Computed values

Formula	Symmetry	System	Theory	Remark	Ionization energy [eV]	measured
beta-cristobalite-type GeO2(110) slab	I-42d	5.4 Å thick film	DFT-PBEsol	-	8.0	-
ordered W0.2Mo0.8Se2	Cm	nanosheet, 2L	r2SCAN+SOC	doubtful	5.3	-
Ba2MgB2S6(100) slab	C2/m	9.9 Å thick film	DFT-PBEsol	-	4.2	-
Tl5BiSe4(010) slab	C2/m	6.4 Å thick film	DFT-PBEsol	-	4.2	-
TlO4Br	Pnma	(001) surface, 7.6 Å film	DFT-HSE06	-	8.5	-
Ca2MnBr6	C2/m	nanosheet, 1-layer-thick film	DFT (LDA)	-	6.4	-
Cd5HgTe6(100) slab	C2	20.7 Å thick film	TM	-	5.2	-
ferruccite (NaBF4)	Cmcm	(100) surface, 3.4 Å film	HSE06@PBE	-	11.0	-
CdClI	P21/m	sheet, 3 layers	r2SCAN+D3(BJ)+SOC	-	6.5	-
Sr2AsCl	R-3m	(11-20) surface, 6.7 Å film	DFT-HSE06	-	3.6	-
α-cristobalite SiO2(001) slab	P4_12_12	10.6 Å thick film	DFT-r2SCAN	-	8.4	SiO2 (amorphous): ionisation energy = 9.4 eV
brookite TiO2(010) slab	Pbca	9.2 Å thick film	BLYP	-	7.6	TiO2 (phase not stated): ionisation energy = 7.3 eV
Ca2CrN3(100) slab	P-1	4.7 Å thick film	revTPSS	-	2.6	-
Cd6S5Te(100) slab	C2	12.6 Å thick film	DFT-PBEsol	-	5.7	-
Bi2SSeI2	-	nanosheet	HISS	doubtful	6.9	-
La2WN4(001) slab	Fddd	9.8 Å thick film	DFT-PBEsol	-	5.0	-
ordered Mg0.4Zn0.6S(100) slab	Imm2	7.7 Å thick film	rMS-RPBEl	-	6.2	-
KLi2Sb(100) slab	Pmmn	14.2 Å thick film	TASK	-	3.7	-
BaHfS3	Pnma	(001) surface, 3.5 Å film	DFT-PBEsol	-	4.8	-
Ga3BNAs3	Cm	(010) surface, 3.7 Å film	r2SCAN+rVV10	-	5.6	-
MgSn5Te6(010) slab	C2/m	19.8 Å thick film	DFT-PBEsol	-	4.5	-
AuGeP2(110) slab	I-42d	7.8 Å thick film	DFT-PBEsol	-	5.1	-
MgMnF4(001) slab	C2/c	7.3 Å thick film	DFT-r2SCAN	-	6.2	-
Bi2O2ClBr	P4mm	nanosheet, 1-layer-thick film	vdW-DF-cx	doubtful	7.4	-